Simulation summary

When a B20 PtAl(001) slab (7.3 Å film) is calculated with r²SCAN, the work function is 4.58 eV.
We ran GGA-PBE on a film, in (001) orientation, of PtCu4 (about 13 Å thick ({110} on the underlying cubic axes), with Au for the outermost Cu) and found that its work function is 5.03 eV.
When a tetragonal PdSi(100) slab (space group No. 129) (13.6 Å film) is calculated with GGA-PBE, the work function is 4.71 eV.
We ran DFT-LDA on a β-PdCu(110) slab (18.8 Å film) and found that its work function is 5.46 eV.